## the reaction MoHCp(CO)3* + O* → MoH(CO)3* + cyclo[CH(O)CHCHCHCH]* on Mo(110) precovered with 11.4 O per nm², 1.75 nm² cell
RPBE//rev-vdW-DF2 results
remark: a bond is so stretched that an adsorbate may be little more than its pieces; it may split as it lands; the layer rearranges into a lower form than its reference; the layer has a lower arrangement that the search missed; the barrier may be far too high, as the path may not begin at the reactant's lowest pose; only an estimate, as no saddle converged
activation barrier with respect to the separately adsorbed reactants: 3.55 eV

## the reaction Al(CH3CH(CH2)CH3)2* + NiCl2* → Al(CH3CH(CH2)CH3)2Cl* + NiCl* on Al-terminated Ni2Al3(10-11)
r2SCAN+rVV10//rev-vdW-DF2 results
remark: the same calculation in rev-vdW-DF2 missed its lab check; a lower path, on which other bonds change too, may exist
activation barrier with respect to the separately adsorbed reactants: 1.12 eV

## the reaction Hf(NH2)F2* + H* → Hf(NH2)F* + HF* on Hf/N-terminated HfN(100)
RPBE//rev-vdW-DF2 results
remark: freeing the products takes more than this barrier; only an estimate, as no saddle converged; a reactant or product has no intact minimum
activation barrier with respect to the separately adsorbed reactants: 2.74 eV

## surface reaction SiH4* + Cl* ⟶ SiH3* + HCl* over Si-terminated NiSi2(111) with 9.5 nm⁻² of preadsorbed Cl, supercell area of 1.15 nm²
rev-vdW-DF2 results
remark: this method missed its lab check on clean surfaces' barriers; the surface itself rearranges; the barrier may be too high, as the path starts above the reactants' lowest state; the layer rearranges into a higher form than its reference, and a lower one may exist
activation barrier with respect to the separately adsorbed reactants: 2.89 eV

## the reaction W(CH3)6* + H* → W(CH3)5* + CH4* on W(110)
rev-vdW-DF2 results
remark: this method missed its lab check; the path may rise further; a lower path, on which other bonds change too, may exist; only an estimate, as no saddle converged; further bonds break past the saddle
activation barrier with respect to the separately adsorbed reactants: 0.30 eV

## elementary step MoO2Br2(ads) + Si(ads) → MoO2Br(ads) + SiBr(ads) on Si-terminated Mo3Si(110) at a precoverage of 17.7 Si nm⁻², supercell area of 1.35 nm²
optB88-vdW//rev-vdW-DF2 results
remark: the same calculation in rev-vdW-DF2 missed its lab check on clean surfaces' barriers; the surface itself rearranges; an adsorbed state may be short-lived; the layer rearranges into a higher form than its reference, and a lower one may exist; the search may have missed a lower arrangement of the layer; a lower path, on which other bonds change too, may exist; a lower minimum lies just before the saddle
activation barrier with respect to the separately adsorbed reactants: 0.21 eV

## the reaction Ru(PhEt)(chd)* + O* → Ru(chd)* + cyclo[C(CH2CH3)CH(O)CHCHCHCH]* on Ru(10-11), PhEt: ethylbenzene, chd: 1,3-cyclohexadiene
optB88-vdW//rev-vdW-DF2 results
remark: the same calculation in rev-vdW-DF2 missed its lab check; an adsorbed state has a lower form, perhaps behind a barrier; a lower path, on which other bonds change too, may exist; only an estimate, as no saddle converged
activation barrier with respect to the separately adsorbed reactants: 1.44 eV

## reaction Co(tmeda)Cl2* + H* → Co(tmeda)Cl* + HCl* on Co/Si-terminated CoSi2(110), tmeda: tetramethylethylenediamine
rev-vdW-DF2 results
remark: this method missed its lab check; the path's real top is probably higher; probably too high; only an estimate, as no saddle converged
activation barrier with respect to the separately adsorbed reactants: 1.00 eV

## the reaction Ni(tmeda)Cl2* + Al(N(CH3)2)2* → Ni(tmeda)Cl* + Al(N(CH3)2)2Cl* on Al-terminated NiAl(100), tmeda: tetramethylethylenediamine
r2SCAN+rVV10//rev-vdW-DF2 results
remark: the same calculation in rev-vdW-DF2 missed its lab check; the barrier may be far too high, as the path may not begin at the reactant's lowest pose
activation barrier with respect to the separately adsorbed reactants: 1.45 eV

## Langmuir–Hinshelwood step cyclo[CCHCHCHCH](a) + O(a) → cyclo[CCCHCHCH](a) + OH(a) over Rh(100)
RPBE//rev-vdW-DF2 results
activation barrier with respect to the separately adsorbed reactants: 1.17 eV

## reaction Ti(N(CH3)2)3(Cp)* + H* → Ti(N(CH3)2)3* + CpH* on N/Ti-terminated TiN(100)
r2SCAN+rVV10//rev-vdW-DF2 results
remark: the same calculation in rev-vdW-DF2 missed its lab check; the path may rise further; a lower path, on which other bonds change too, may exist; only an estimate, as no saddle converged
activation barrier with respect to the separately adsorbed reactants: 2.69 eV

## the reaction RuCl2* + H* → RuCl* + HCl* on Al/Ru-terminated RuAl(110)
RPBE//rev-vdW-DF2 results
remark: the barrier may be too low, as DFT didn't follow the whole path; the saddle is mainly another motion than the bond's breaking
activation barrier with respect to the separately adsorbed reactants: 1.88 eV